Calculated properties

r²SCAN gives the (21-30) surface of LiAg3Au3 (P63/m) a work function of 4.42 eV. r²SCAN gives the (113) facet of tetragonal AuPd₅Te (P4/mmm, no. 123) a work function of 4.93 eV.